DFT results

| formula | symmetry | method | remark | heat of formation [eV atom⁻¹] | observed |
|---|---|---|---|---|---|
| rhombohedral magnesium hafnate (MgHfO3) | R3c | SCAN | doubtful: it includes the strain energy of another functional's geometry | -3.56 | - |
| monoclinic Ag3In3GaSb | Pm | PBE | - | 0.04 | - |
| B32 LiIn | - | PET-OMat-S (machine-learned potential) | - | -0.26 | - |
| monoclinic Ti4Se3Te5 | Pm | LDA | doubtful: it includes the strain energy of another functional's geometry | -0.86 | - |
| PbVGe2 | P4/mmm | optB86b-vdW | - | 0.49 | - |
| Al2SnO5 | Cmcm | PBEsol | - | -2.55 | - |
| trigonal Cu2AlGaO4 | P-31m | MACE-MPA-0 (machine-learned potential) | - | -1.83 | - |
| CsTlI3 | Pm-3m | SevenNet-l3i5 (machine-learned potential) | - | -0.97 | - |
| orthorhombic Ge2CO6 | C222 | r2SCAN | - | -1.35 | - |
| monoclinic KFeSSe | Cc | PBE | not the ground state | -0.71 | - |
| LiNbO3-type manganese metastannate | - | PBEsol | - | -1.57 | - |
| trigonal Sn2Ge3Si3 | P3m1 | r2SCAN | - | 0.12 | - |
| LiNa5S6 | Amm2 | PBE | doubtful: it includes the strain energy of another functional's geometry | -0.83 | - |
| cubic Cu3AgCl4 | P-43m | LDA | - | -0.52 | - |
| tetragonal LaTiAl2O6 | I-42m | LDA | doubtful: it includes the strain energy of another functional's geometry | -3.25 | - |
| cubic perovskite CaSnO3 | Pm-3m | r2SCAN | - | -2.39 | - |
| orthorhombic PbZn2SeTe2 | Imm2 | r2SCAN | - | -0.48 | - |
| Hf3Al3C5 | P63/mmc | PBEsol | - | -0.62 | - |
| rock salt indium nitride | - | rVV10 | - | 0.23 | InN (P63mc): formation enthalpy -4.1 kcal/mol, or -0.0889 eV/atom (298.15 K) |
| trigonal InAgBrI | P3m1 | PBE+D3(BJ) | - | -0.42 | - |
| InSnTe2 | P4/mmm | PBEsol | - | -0.28 | - |
| trigonal silver bismuth selenide (AgBiSe2) | P3m1 | PBE+D3(BJ) | - | -0.07 | AgBiSe2 (P-3m1): formation enthalpy -94.1 kJ/mol (298 K, EMF) |
| RbAgSe | F-43m | PBE | - | -0.37 | - |
| orthorhombic CuAuSn8 | C222 | PW91 | - | 0.01 | - |
| monoclinic SiSn | Cm | PET-OMat-S (machine-learned potential) | - | 0.13 | - |
| Pt2Co2GeSi3 | Pm | r2SCAN+rVV10 | doubtful: it includes the strain energy of another functional's geometry | -0.52 | - |
| orthorhombic Ba3SrHf2O8 | Amm2 | r2SCAN | doubtful | -3.50 | - |
| monoclinic Ag2GeO2 | C2/c | MACE-MPA-0 (machine-learned potential) | - | -0.65 | - |
| cubic MgCo3Sn4O12 | Im-3 | PBE+U | - | -1.80 | - |
| Ni3Sn2Sb2 | Cm | PBEsol | - | -0.26 | - |
| In2Al4N5As | P3m1 | PET-OMAD-S (machine-learned potential) | doubtful: it includes the strain energy of another functional's geometry | -0.80 | - |
| PbGe4Se5 | I4/mmm | PET-OMat-S (machine-learned potential) | - | -0.24 | - |